DFT results

InGa2Al2Sb5 (R3m), (11-20) surface, 8.9 Å film | PBE+D3 | electron affinity χ 3.72 eV
β-lead monoxide, 2D slab, 1 ML | HSE06+D3(BJ) | electron affinity χ 1.73 eV